Crystal & System & Theory & CQ(⁶⁹Ga) [MHz] & Asymmetry of the EFG tensor & N↑ − N↓ in the atom's Voronoi cell [electrons] & Ns↑ − Ns↓ in the atom's PAW sphere [electrons] & net p-electron spin within the atom's projector augmented-wave sphere [electrons] \\
\hline
wurtzite GaN & Mn–Si defect pair (MnGa–SiGa), charge +1, spin 2, about Cs symmetry, nucleus: Ga with 4 N at 1.94 to 1.98 Å, 3.19 Å from the atom with the most spin & HSE & 8.69 & 0.23 & 0.004 & 0.003 & 0.002 \\